Task: estimate the DFT (r2SCAN) result for tetragonal PtSrGe3 in I4mm.
Answer: ab-plane electron-phonon resistivity at room temperature 19.50 μΩ·cm, c-axis electron-phonon resistivity at room temperature 27.64 μΩ·cm, electron-phonon coupling strength λ 0.440 and electron mean free path λ (300 K) 8.537 nm

Q: What does hybrid DFT (HSE06) give for monoclinic Hg2MgS3 in Cc (remark: without LO-TO splitting)?
A: The highest optical phonon frequency at Γ is 342 1/cm.

Task: estimate the hybrid DFT (HSE06) result for tetragonal Ru3Ta2Y in P4/mmm.
Answer: electronic density of states near the Fermi level (within about 0.2 eV) 0.586 states/eV per atom

Q: What does DFT (PBEsol) give for tetragonal Sc2SrS4 in I422?
A: The electron band mass is 0.82 m_e.

Q: What does DFT (PBEsol) give for monoclinic LaSeO3Cl in P2_1/m?
A: The average volume per atom is 23.1 Å³ per atom.

Task: estimate the HSE06+D3(BJ) result for monoclinic C4O6 in P2_1/c (pressurized to 4 GPa).
Answer: lowest q = 0 optical phonon frequency ν_opt (minus sign if imaginary) -93.03 1/cm

Task: estimate the DFT (PBEsol) result for orthorhombic ordered Ga0.5Al1.5NAs in Cmm2.
Answer: lowest q = 0 optical phonon frequency ν_opt (minus sign if imaginary) 101.4 1/cm

Task: estimate the G0W0+BSE result for tetragonal Cd2InTlF4Cl2 in I4mm.
Answer: refractive index at λ = 589 nm from the Bethe–Salpeter equation 1.879

Q: What does r²SCAN+SOC give for NiAs-type ScTe in P63/mmc (-1.5% uniaxial strain along [11-20])?
A: The average volume per atom is 25.5 Å³ per atom.

Task: estimate the hybrid DFT (HSE06) result for LaNiZnSi in R3m.
Answer: formation energy from the elements -0.55 eV/atom

Task: estimate the DFT (PBEsol) result for orthorhombic PdV5 in Cmmm (uniaxially strained by -0.75% along [001]).
Answer: theoretical E_gap 0.00 eV

Q: What does PET-OMAD-S (machine-learned potential) give for half-Heusler PtHfGe in F-43m (uniaxially strained by +1.2% along [001])?
A: The elastic strain energy is 0.996 meV/atom and the uniaxial stress (tension positive) is 1.391 GPa.

Q: What does DFT (PBEsol) give for monoclinic In4O5Te in C2/m?
A: The lowest q = 0 optical phonon frequency ν_opt (minus sign if imaginary) is -83.22 1/cm.

Q: What does Stillinger-Weber (force field) give for rhombohedral ordered ZnS0.25Se0.5Te0.25 in R3m?
A: The lowest q = 0 optical phonon frequency ν_opt (minus sign if imaginary) is 55.59 1/cm.

Task: estimate the HSE12 result for trigonal Al3NPAs in P3m1 (biaxially strained by -0.5% in the (11-20) plane).
Answer: average volume per atom 17.3 Å³ per atom

Task: estimate the PET-OMat-S (machine-learned potential) result for Ca4TeSI2 in P2/m (remark: without LO-TO splitting).
Answer: highest optical phonon frequency at Γ 250 1/cm